Simulation summary

compound	space group	system	method	defect formation energy [eV]
Sc-Hf-Al compound Sc9HfAl2	P4/mmm, No. 123	neutral Al self-interstitial, 24-atom cell, from the pure elements	DFT-PBEsol	1.99
La7Bi2SbN2	I4/mmm, No. 139	neutral La vacancy defect (site 3 of 3), 24-atom cell, from the pure elements	MACE-MPA-0 (machine-learned potential)	1.11